Computed values

We ran HSE06 + SOC on orthorhombic Ag3PTe4 in Pmn2_1 and found that its ni(300 K) is 1.2e+14 per cm³, its ni(600 K) is 1.2e+17 per cm³ and its ni(900 K) is 1.9e+18 per cm³. When monoclinic Sr2Ni(BO3)2 in C2/m is calculated with r²SCAN+U, the F_vib including zero-point energy at 50 K is 86 meV/atom, the F_vib including zero-point energy at 100 K is 85 meV/atom, the F_vib including zero-point energy at 200 K is 76 meV/atom, the F_vib including zero-point energy at 298 K is 61 meV/atom, the F_vib including zero-point energy at 600 K is -20 meV/atom and the F_vib including zero-point energy at 1000 K is -178 meV/atom.